Formula; Space group; System; Theory; Remark; Result
K2AgMnF6; Fm-3m; on the lattice of Rb2AgMnF6; DFT (LDA); -; total magnetic moment per atom 0.40 μB/atom
cubic Ga4FeMnO8; F-43m; under uniaxial strain of -2.4% in the [110] direction; DFT-PBEsol; not the ground state; "density 5.822 g/cm^3; mean nearest-neighbour (NN) spacing 1.987 Å; shortest center-to-vertex distance in the O coordination polyhedron 1.979 Å; longest O–X distance (X = first-shell neighbor) 2.028 Å; average lateral strain 0.784 %"
rhombohedral ZrHf2S6; R-3; +2% equibiaxial strain in (0001), other strain components zero; PBE+D3(BJ); -; "E(ε) − E(0) 8.492 meV/atom; mean biaxial stress (tension positive) 3.142 GPa"
monoclinic Cu3AuGe4; P2/m; -; DFT-PBE; -; ΔH_f 0.05 eV/atom
orthorhombic In3P2As; Imm2; -; DFT-PBEsol; -; computed minimum direct band gap 0.213 eV
hexagonal PbMg; P63/mmc; using the PtPb cell parameters; DFT-r2SCAN; -; "average DOS within approximately ±0.2 eV of the Fermi level 0.410 states/eV per atom; ⟨v_F⟩ 8.879 10⁵ m/s"
cubic Fe2Hg2OF6; Fd-3m; -; PBE+U; -; volume 14.0 A^3/atom
trigonal SnZrHfO6; P3m1; P = 7.5 GPa; HSE06@PBE; -; computed minimum direct band gap 4.858 eV